Simulation summary

crystal	symmetry	theory	remark	highest phonon wavenumber at q = 0 (without LO–TO splitting) [cm⁻¹]
rhombohedral Ta₂GaC	R3̄m	HSE06	without LO-TO splitting	708